Calculated properties

Q: What does r²SCAN + transition-state theory with r²SCAN vibrations give for Cu2Al3 [P-3m1] (stoichiometric composition) (remark: this method missed its lab check on diffusion in compounds; a lower path may exist)?
A: The local Arrhenius slope −kB ∂ln D/∂(1/T) at 300 °C for net-transport, non-tracer D of Al within the basal plane is 1.30 eV, the lg(D⊥c/(cm²/s)) of Al, net-transport non-tracer diffusivity, T = 100 °C is -19.3, the lg(D⊥c/(cm²/s)) of Al, net-transport non-tracer diffusivity, T = 300 °C is -13.2, the lg(D⊥c/(cm²/s)) of Al, net-transport non-tracer diffusivity, T = 400 °C is -11.5, the in-plane (basal) D0 for net mass transport of Al, non-tracer is 0.02 cm²/s and the ΔV* for Al diffusion ⊥ c (net transport, not tracer) is 0.94 atomic volumes.

Task: estimate the PBEsol + transition-state theory with r²SCAN vibrations result for OsAl [Pm-3m] (0.2 atomic percent excess aluminum) (remark: the same calculation in r2SCAN missed its lab check on diffusion in compounds; a lower path may exist).
Answer: activation energy for net-transport (not tracer) diffusion of Al at 300 °C 3.66 eV, base-10 logarithm of the net-transport diffusion coefficient of aluminum, as distinct from its tracer value, in cm²/s at 100 °C -53.5, base-10 logarithm of the net-transport diffusion coefficient of aluminum, as distinct from its tracer value, in cm²/s at 300 °C -36.2 and base-10 logarithm of the net-transport diffusion coefficient of aluminum, as distinct from its tracer value, in cm²/s at 400 °C -31.5

Q: What does r²SCAN + transition-state theory with r²SCAN vibrations give for Zr4Al3 [P6/mmm] (0.2 at.% excess Al) (remark: this method missed its lab check on diffusion in compounds; leaves out a mechanism that could be faster; a lower path may exist)?
A: The local Arrhenius slope −kB ∂ln D/∂(1/T) at 300 °C for net-transport, non-tracer D of Al within the basal plane is 3.65 eV, the lg(D⊥c/(cm²/s)) of Al, net-transport non-tracer diffusivity, T = 100 °C is -50.8, the lg(D⊥c/(cm²/s)) of Al, net-transport non-tracer diffusivity, T = 300 °C is -33.6, the lg(D⊥c/(cm²/s)) of Al, net-transport non-tracer diffusivity, T = 400 °C is -28.8, the in-plane (basal) D0 for net mass transport of Al, non-tracer is 0.03 cm²/s and the ΔV* for Al diffusion ⊥ c (net transport, not tracer) is 0.34 atomic volumes.

Q: What does r²SCAN + transition-state theory with r²SCAN vibrations give for Al3Y [P63/mmc] (0.2 atomic percent excess aluminum) (remark: this method missed its lab check on diffusion in compounds; a lower path may exist)?
A: The Arrhenius activation energy of the c-axis mass-transport diffusion coefficient of Al (not the tracer coefficient) at 300 °C is 2.94 eV, the log10 D_Al (cm²/s) at 100 °C, ∥ c, net transport, not tracer is -39.6, the log10 D_Al (cm²/s) at 300 °C, ∥ c, net transport, not tracer is -25.8, the log10 D_Al (cm²/s) at 400 °C, ∥ c, net transport, not tracer is -21.9, the D0,c(Al), net-transport diffusivity, not tracer is 1 cm²/s and the activation volume ΔV* of the net-transport diffusion coefficient of Al along c (not the tracer coefficient) is 0.94 atomic volumes.